Calculated properties

* vacuum-separated Hf0.5Zr0.5O2 (111) slab containing 2 cation planes and constructed from the nonpolar orthorhombic structure (space group Pbcn), Miller indices referred to a 4.9 × 5.7 × 5.2 Å cell, alternating Hf and Zr planes, clean surface: r²SCAN+rVV10 (remark: this method missed its lab check; it may have no barrier to the lower form; only metastable) change from the bulk in the spacing between cation layers 1 and 2 (counted from the face with the higher vacuum level) -2.0 %